DFT results

[DFT-PBEsol] AcLuO3 [Cm] (remark: doubtful: the cell's symmetry or starting geometry may have kept it from a lower structure): density ρ = 9.801 g/cm³, mean nearest-neighbour (NN) spacing = 2.285 Å, average distance between Ac and its 7 nearest neighbours = 2.540 Å, average distance between Lu and its 7 nearest neighbours = 2.425 Å
[DFT-PBEsol] copper silver tin selenide CuAg2SnSe4 [I-4, #82]: density ρ = 5.995 g/cm³, mean nearest-neighbour (NN) spacing = 2.444 Å, lattice parameter a = 5.875 Å, c = 11.46 Å, average of the 4 shortest interatomic distances from the Cu site = 2.362 Å
[DFT-r2SCAN] PtZnGe4N4 [P4_2/mcm, #132] (remark: doubtful: two programs disagree under PBEsol): density ρ = 3.235 g/cm³, mean nearest-neighbour (NN) spacing = 1.731 Å, lattice parameter a = 6.391 Å, c = 15.26 Å, d_avg (Ge site to first-shell neighbours) = 1.626 Å
[DFT-r2SCAN] barium copper platinum germanide Ba2CuPtGe6 [Amm2, #38]: density ρ = 7.502 g/cm³, mean nearest-neighbour (NN) spacing = 2.710 Å, lattice parameter a = 6.482 Å, unit-cell parameter b = 6.473 Å, c = 10.22 Å, average of the 5 shortest interatomic distances from the Pt site = 2.537 Å
[DFT-r2SCAN] intermetallic CuAu2AgIn [P3m1, #156]: density ρ = 12.07 g/cm³, mean nearest-neighbour (NN) spacing = 2.657 Å, lattice parameter a = 4.431 Å, c = 5.504 Å, average of the 11 shortest interatomic distances from the Cu site = 2.795 Å
[DFT-r2SCAN] vanadium molybdenum niobium carbide VMoNbC3 [Imm2, #44]: density ρ = 7.476 g/cm³, mean nearest-neighbour (NN) spacing = 2.136 Å, lattice parameter a = 3.062 Å, unit-cell parameter b = 4.350 Å, c = 9.198 Å, average of the 6 shortest interatomic distances from the Mo site = 2.183 Å
[DFT-HSE06] InGa4P3As2 [Imm2]: density ρ = 4.718 g/cm³, mean nearest-neighbour (NN) spacing = 2.399 Å, lattice parameter a = 3.983 Å, unit-cell parameter b = 19.92 Å, c = 5.645 Å, average of the 4 shortest interatomic distances from the Ga site = 2.419 Å
[DFT-r2SCAN] intermetallic Hf2Ti3Pt [R-3m, #166]: density ρ = 10.55 g/cm³, mean nearest-neighbour (NN) spacing = 2.776 Å, lattice parameter a = 5.495 Å, c = 12.56 Å, average of the 6 shortest interatomic distances from the Ti site = 2.707 Å
[DFT-r2SCAN] intermetallic Y6Pt3Al2Ga [C2, #5]: density ρ = 7.407 g/cm³, mean nearest-neighbour (NN) spacing = 2.831 Å, lattice parameter a = 9.570 Å, unit-cell parameter b = 10.99 Å, c = 5.831 Å, lattice parameter β (conventional cell) = 114.8 deg
[r2SCAN+D3(BJ)] HfZrTiTeS5 [P1, #1]: density ρ = 4.798 g/cm³, mean nearest-neighbour (NN) spacing = 2.502 Å, lattice parameter a = 6.276 Å, unit-cell parameter b = 6.279 Å, c = 7.093 Å, average distance between S and its 3 nearest neighbours = 2.510 Å
[DFT-HSE06] cesium gallium bromide Cs4GaBr5 [I4, #79]: density ρ = 3.566 g/cm³, mean nearest-neighbour (NN) spacing = 3.334 Å, lattice parameter a = 11.30 Å, c = 7.304 Å, average of the 6 shortest interatomic distances from the Cs site = 3.651 Å
[DFT-r2SCAN] intermetallic ZrNiCuIn [F-43m, #216]: density ρ = 8.630 g/cm³, mean nearest-neighbour (NN) spacing = 2.737 Å, lattice parameter a = 6.322 Å, average of the 8 shortest interatomic distances from the Zr site = 2.737 Å
[DFT-r2SCAN] NaCl-type gallium(III) nitride, -2% uniaxial strain along [001]: density ρ = 7.423 g/cm³, mean nearest-neighbour (NN) spacing = 2.070 Å, minimum distance from N to its nearest neighbors = 2.070 Å, d_max from N to its first coordination shell = 2.127 Å, average transverse strain = 0.692 % [experiment: unstrained GaN (hexagonal, P63mc): density 6.1 g/cm³ (293 K)]
[DFT-r2SCAN] indium gallium phosphide In2GaP3 [Cmc2_1, #36]: density ρ = 4.556 g/cm³, mean nearest-neighbour (NN) spacing = 2.456 Å, lattice parameter a = 4.050 Å, unit-cell parameter b = 21.17 Å, c = 6.671 Å, average of the 4 shortest interatomic distances from the P site = 2.494 Å
[DFT-r2SCAN] Ba3In4O9 [R3]: density ρ = 6.829 g/cm³, mean nearest-neighbour (NN) spacing = 2.255 Å, lattice parameter a = 5.914 Å, c = 24.45 Å, average of the 6 shortest interatomic distances from the In site = 2.191 Å
[DFT-r2SCAN] intermetallic LiZrPdIn [F-43m, #216]: density ρ = 7.688 g/cm³, mean nearest-neighbour (NN) spacing = 2.819 Å, lattice parameter a = 6.511 Å, average of the 8 shortest interatomic distances from the Zr site = 2.819 Å
[DFT-HSE06] CuGaSeTe [I212121]: density ρ = 5.673 g/cm³, mean nearest-neighbour (NN) spacing = 2.494 Å, lattice parameter a = 5.845 Å, unit-cell parameter b = 5.894 Å, c = 11.55 Å, average distance between Ga and its 4 nearest neighbours = 2.536 Å
[DFT-r2SCAN] Na4BrCl3 [Amm2, #38]: density ρ = 1.811 g/cm³, mean nearest-neighbour (NN) spacing = 2.687 Å, average distance between Br and its 4 nearest neighbours = 2.810 Å, average distance between Cl and its 4 nearest neighbours = 2.685 Å
[DFT-r2SCAN] molybdenum iridium silicide Mo2IrSi3 [P4/mmm, #123]: density ρ = 9.590 g/cm³, mean nearest-neighbour (NN) spacing = 2.585 Å, lattice parameter a = 2.999 Å, c = 9.015 Å, average of the 8 shortest interatomic distances from the Mo site = 2.586 Å
[DFT-r2SCAN] Be4Te3O [P-43m, #215]: density ρ = 5.080 g/cm³, mean nearest-neighbour (NN) spacing = 2.048 Å, lattice parameter a = 5.219 Å, average distance between Te and its 4 nearest neighbours = 2.448 Å, average distance between O and its 4 nearest neighbours = 1.808 Å
[DFT-r2SCAN] Lu4Si3GeS4 [I-42m, #121]: density ρ = 7.149 g/cm³, mean nearest-neighbour (NN) spacing = 2.644 Å, lattice parameter a = 5.144 Å, c = 17.29 Å, average distance between Ge and its 4 nearest neighbours = 2.572 Å, average distance between Si and its 4 nearest neighbours = 2.572 Å
[DFT-r2SCAN] CaNiSiGe2 [I4mm, #107]: density ρ = 5.206 g/cm³, mean nearest-neighbour (NN) spacing = 2.458 Å, lattice parameter a = 4.227 Å, c = 9.716 Å, average of the 5 shortest interatomic distances from the Ni site = 2.343 Å
[DFT-r2SCAN] intermetallic MoIr2 [Cmcm, #63]: density ρ = 18.32 g/cm³, mean nearest-neighbour (NN) spacing = 2.707 Å, lattice parameter a = 2.761 Å, unit-cell parameter b = 14.37 Å, c = 4.388 Å, average of the 12 shortest interatomic distances from the Ir site = 2.739 Å
[DFT-r2SCAN] Ir4N [Pm-3m]: density ρ = 19.70 g/cm³, mean nearest-neighbour (NN) spacing = 2.188 Å, lattice parameter a = 4.041 Å, d_avg (Ir site to first-shell neighbours) = 2.578 Å
[DFT-r2SCAN] yttrium chromium fluoride YCrF6 [Fm-3m, #225]: density ρ = 3.131 g/cm³, mean nearest-neighbour (NN) spacing = 1.938 Å, lattice parameter a = 8.147 Å, average of the 6 shortest interatomic distances from the Cr site = 1.905 Å
[DFT-PBEsol] Mn2FeSi [P4/mmm]: density ρ = 7.571 g/cm³, mean nearest-neighbour (NN) spacing = 2.399 Å, lattice parameter a = 3.901 Å, c = 2.793 Å, average of the 14 shortest interatomic distances from the Si site = 2.558 Å
[DFT-r2SCAN] calcium scandium phosphide CaScP [P4/nmm, #129]: density ρ = 2.927 g/cm³, mean nearest-neighbour (NN) spacing = 2.887 Å, lattice parameter a = 4.134 Å, c = 7.703 Å, average of the 8 shortest interatomic distances from the Sc site = 2.869 Å
[DFT-HSE06] Li2NbSbO6 [R-3, #148]: density ρ = 5.185 g/cm³, mean nearest-neighbour (NN) spacing = 1.968 Å, lattice parameter a = 5.132 Å, c = 13.67 Å, average of the 6 shortest interatomic distances from the Sb site = 1.972 Å
[DFT-r2SCAN] Sc2Zr2FeRuCo2 [I4mm, #107]: density ρ = 7.174 g/cm³, mean nearest-neighbour (NN) spacing = 2.724 Å, lattice parameter a = 4.492 Å, c = 12.55 Å, average distance between Ru and its 14 nearest neighbours = 2.926 Å, average distance between Fe and its 14 nearest neighbours = 2.922 Å
[DFT-r2SCAN] Ga2BSb3 [Imm2, #44]: density ρ = 5.739 g/cm³, mean nearest-neighbour (NN) spacing = 2.415 Å, lattice parameter a = 4.102 Å, unit-cell parameter b = 12.36 Å, c = 5.884 Å, d_avg (Sb site to first-shell neighbours) = 2.446 Å
[DFT-PBEsol] MnCN2 (manganese(II) carbodiimide) [P-6m2, #187]: density ρ = 3.596 g/cm³, mean nearest-neighbour (NN) spacing = 1.476 Å, lattice parameter a = 3.263 Å, c = 9.508 Å, average of the 6 shortest interatomic distances from the Mn site = 2.202 Å
[DFT-r2SCAN] intermetallic HfIrAgSn [I-4m2, #119]: density ρ = 13.81 g/cm³, mean nearest-neighbour (NN) spacing = 2.862 Å, lattice parameter a = 4.527 Å, c = 7.008 Å, average of the 12 shortest interatomic distances from the Ag site = 2.975 Å